{"compound": "Si3N4 on Si(111)", "system": "N atom (bonded to 3 Si at 1.80 to 1.88 Å; 1.0 Å into the amorphous Si3N4 from the interface) in a stack", "method": "r²SCAN ΔSCF on HSE06 geometries", "remark": "atoms' shifts narrowly missed their lab check; one small model of the interface", "N 1s BE shift (reference: mean peak position inside the amorphous Si₃N₄ film) [eV]": -0.01}
{"compound": "amorphous Si₃N₄ surface carrying 4.3 × 10¹⁴ NH₂/cm² and 4.3 × 10¹⁴ NH/cm²", "system": "band of the scissor of NH2 bonded to Si (5 modes per cell), cell area 1.2 nm²", "method": "rev-vdW-DF2", "remark": "such values missed their lab check in r2SCAN+rVV10; one small patch, and a learned potential made the glass", "intensity-weighted mean harmonic frequency [cm^-1]": 1508}
{"compound": "pristine TiN(100)", "system": "MoO2Cl2 adsorbed on a full inhibitor layer of trimethoxy(phenyl)silane (bound by SiPh(OMe)3 → SiC8H11O2* + CH3O*; 1.1 per nm²), less one molecule per cell,, 1.78 nm² supercell", "method": "r²SCAN+rVV10", "d_min(Mo_molecule–O_inhibitor) [angstrom]": 2.09, "shortest distance from the molecule's O to the surface's Ti [angstrom]": 1.92, "height of the precursor Mo atom above the topmost heavy atom of the undisturbed layer [angstrom]": -1.0, "net Bader charge of the adsorbed molecule [e]": -1.23}
{"compound": "amorphous SiOCN with 11 at.% H (Si₄₀O₄₀N₁₈C₁₀H₁₄ model)", "system": "one NO molecule, most stable site in a single supercell, center 2.69 Å from the nearest unperturbed host atom, shortest guest–host distance d(N–H) = 2.44 Å, static", "method": "r²SCAN+rVV10", "remark": "the glass is a bond-switching model; the search can miss sites where the gas takes an electron or reacts", "highest harmonic frequency of the guest (host atoms fixed) [cm^-1]": 1980, "2nd highest harmonic normal-mode frequency of the gas species with the glass network fixed [cm^-1]": 140, "3rd largest harmonic wavenumber of the guest species with the host immobilized [cm^-1]": 90, "guest harm. vib. freq. (4th highest, glass fixed) [cm^-1]": 80, "guest harm. vib. freq. (5th highest, glass fixed) [cm^-1]": 50}
{"compound": "gas-phase electron-impact dissociative ionization e + InF₂(NH₂) → InF₂⁺ + NH₂ + 2e", "method": "CCSD(T)//ωB97X-D3(BJ)", "remark": "not checked against measurements", "thermochemical threshold at 0 K [eV]": 11.96}
{"compound": "corundum (aluminum oxide)", "system": "As_{Al}, defect charge -2, As in a relaxed off-site position, scattering by free carriers excluded, 1e20 defects per cm³, at 300 K within the RTA", "method": "PBEsol (partly with r²SCAN force constants) + T-matrix and Boltzmann transport", "remark": "the same calculation in r2SCAN missed its lab check on dopants that give free carriers; the defect's scattering is probably a little low", "phonon frequency at 50% cumulative lattice thermal conductivity [THz]": 3.8, "phonon MFP Λ at κ_cum/κ_L = 50% [nm]": 43}
{"compound": "gaseous Si(iPr)F3", "system": "name: trifluoro(isopropyl)silane", "method": "ωB97M-V without VV10//ωB97X-D3(BJ)", "dipole moment [D]": 2.58}
{"compound": "silicon", "space_group": "Fd-3m, #227", "system": "periodically ordered alloy containing 1 Sn_Si per 32 Si lattice sites, Si₃₁Sn (I-43m), uncharged cell, pure shear stress on (111) along [11-2], other stresses zero", "method": "DFT (r2SCAN)", "remark": "on a k-mesh that may miss the band edges", "calculated band gap at 38.5% shear strain (highest occupied to lowest unoccupied level, zero if the dopant adds carriers) [eV]": 0.00, "calculated band gap at 42% shear strain (highest occupied to lowest unoccupied level, zero if the dopant adds carriers) [eV]": 0.00}
{"compound": "4H-SiC", "space_group": "P63mc", "system": "W on Si's site, on the quasi-cubic site of Si, net spin 1 μB at charge +1 and 2 μB at charge 0", "method": "HISS", "mass-weighted structural difference ΔQ = (Σ m_i ΔR_i²)^½ between charge states +1 and 0 [amu^½ Å]": 0.79, "peak atomic displacement for the +1/0 charge-state pair [angstrom]": 0.06}
{"compound": "amorphous In-Ga-Zn oxide (In:Ga:Zn = 2:1:2)", "system": "O atom (bonded to 1 In and 3 Zn at 1.91 to 2.15 Å), defect-free, quenched sample 3", "method": "LAK on r²SCAN geometries", "remark": "such values missed their lab check; a learned potential made the glass; the sign means little, as η is near 1", "NQCC C_Q for ¹⁷O [MHz]": 2.34}
{"compound": "free-standing ZrO₂ slab (parent phase: monoclinic P21/c, orientation: (110), cation layers: 16)", "system": "pristine surface", "method": "r²SCAN+rVV10", "remark": "not checked against measurements", "average bond length in cation layer 7 from the surface (averaged over both surfaces) [angstrom]": 2.143, "average bond length in cation layer 8 from the surface (averaged over both surfaces) [angstrom]": 2.143}
{"compound": "H-terminated Ge(001)-(2×1)", "system": "neutral Si atom on Ge's site, 1.28 nm² surface cell", "method": "r²SCAN+rVV10", "remark": "this method missed its lab check", "segregation energy from the ninth to the sixth atomic layer, negative if favourable [eV]": 0.00}
{"compound": "niobium diboride", "space_group": "P6/mmm, #191", "system": "Cu_{Nb}", "method": "optB86b-vdW on r²SCAN geometries", "remark": "not checked against measurements", "solution energy of Cu relative to bulk Cu and bulk Nb [eV]": 2.72}
{"compound": "InF₃(01-12)", "system": "reaction In* + 3 F* + H2(g) → In vacancy + InHF2(g) + HF(g) at a top In atom (originally bonded to 6 F), 1.17 nm² surface cell", "method": "HSE06-D3(BJ)//r²SCAN+rVV10", "remark": "r2SCAN+rVV10 missed its lab check on which materials etch", "overall reaction energy per removed atom [eV]": 4.78}
{"compound": "OH-terminated α-cristobalite SiO₂(101) bearing 4.9 single Si–OH groups per square nanometer", "system": "surface O atom (bonded to H and Si, and to Sn of the adsorbate; donating an H bond to O; 0.1 Å below the adsorbate-free surface's top heavy atom) beside the adsorbed product of the step Sn-O-H* + Hf(NMe2)4 → Sn-O-Hf(NMe2)3* + HNMe2 (earlier: SnCl4 binds at O-H and loses Cl as HCl, then H2O replaces the grafted group's Cl with OH, releasing HCl (three times)), surface coverage 0.61 nm⁻²", "method": "HSE06 ΔSCF on r²SCAN+rVV10 geometries", "remark": "its lab check passed, but had no case like this; the product may have lower forms", "O 1s XPS binding energy referred to the vacuum level of the surface before adsorption and calibrated to a single measured peak [eV]": 539.41, "XPS chemical shift of O 1s from the substrate component [eV]": 1.46}
{"compound": "perovskite SrTiO3", "system": "(111) film clamped to the lattice of LaNiO3, space group C2/m, pseudocubic axes a ≤ b ≤ c", "method": "DFT (LDA)", "remark": "the same calculation in PBEsol on the r2SCAN+rVV10 structure missed its lab check", "high-frequency dielectric constant along a": 6.27, "b-axis optical permittivity": 6.37, "ε_∞ along c": 6.37}
{"compound": "one Fe atom on substrate-free graphene with a V_6 hole (one C6 ring removed) and one F attached to each of its 6 rim atoms", "method": "r²SCAN+rVV10", "remark": "this method missed its lab check", "transition-state energy relative to the isolated atom, for passage through the sheet [eV]": -0.25, "energy of the penetration transition state referenced to bulk Fe [eV]": 4.63, "energy of the penetration transition state referenced to the adatom on the pristine sheet [eV]": 0.41}
{"compound": "bromellite (beryllium oxide)", "system": "Asᵢ", "method": "hybrid DFT (HSE06)", "remark": "this charge state isn't settled", "shortest As–O separation, defect charge +5 [angstrom]": 1.78, "shortest As–O separation, defect charge +3 [angstrom]": 1.79, "shortest As–O separation, defect charge +1 [angstrom]": 1.82, "shortest As–O separation, defect charge 0 [angstrom]": 1.77, "shortest As–O separation, defect charge -1 [angstrom]": 1.83}
{"compound": "gaseous GeF4(SMe2)", "system": "name: (dimethyl sulfide)tetrafluorogermanium", "method": "ωB97M-V without VV10//ωB97X-D3(BJ)", "dipole moment [D]": 6.36}
{"compound": "Ru(C₂H₅)Cl₃* fragmentation step giving RuCl₃* + C₂H₅* on an Ru(0001) slab", "method": "r²SCAN+rVV10//rev-vdW-DF2", "remark": "this method puts whole depositions too far uphill", "surface reaction energy ΔE, each adsorbate in its own cell [eV]": 0.33}
{"compound": "SiHOC(CH₃)(CHC(CH₃)(O)) on Rh(111)", "method": "r²SCAN+rVV10//rev-vdW-DF2", "remark": "the same calculation in rev-vdW-DF2 missed its lab check; the slab's lower magnetic state isn't used", "formation energy (gas-phase reference states: CH₄, H₂O, SiH₄, H₂) [eV]": 2.10}
{"compound": "a-In-Zn-O (cation ratio In:Zn = 1:5)", "system": "O atom (bonded to 1 In and 4 Zn; 3.81 Å from the defect) at an O vacancy holding two H (charge +2; as one H on metal and a hydroxyl; the missing O was bonded to 3 In; nearest metals In at 2.1 Å, In at 2.2 Å, In at 2.9 Å, Zn at 3.5 Å and In at 3.6 Å)", "method": "LAK on r²SCAN geometries", "remark": "such values missed their lab check; a learned potential made the glass", "NQCC C_Q for ¹⁷O [MHz]": -2.11}
{"compound": "α-GeTe", "space_group": "R3m", "system": "Er on Ge's site, with the pure elements as reservoirs", "method": "r²SCAN+rVV10 with HSE06 band edges", "remark": "the guest's 4f shell is frozen; not checked against measurements", "defect formation energy with E_F halfway between the VBM and CBM [eV]": -2.90, "favored charge state for the Fermi level at the gap center [e]": 1}
{"compound": "NH3 adsorbed on Pt(111)", "method": "r²SCAN+rVV10//rev-vdW-DF2", "remark": "the same calculation in rev-vdW-DF2 missed its lab check on binding energies", "adsorption free energy in the harmonic approximation at 200 °C and 10 Pa [eV]": -0.22, "adsorption free energy in the harmonic approximation at 300 °C and 10 Pa [eV]": 0.00, "adsorption free energy in the harmonic approximation at 400 °C and 10 Pa [eV]": 0.22}